DFT results

Rh2CuSn4 (R-3m) by r2SCAN -> bulk modulus B<sub>0</sub> 109 GPa
calcium silver oxide (CaAgO<sub>2</sub>) (C2/m) by r2SCAN -> bulk modulus B<sub>0</sub> 106 GPa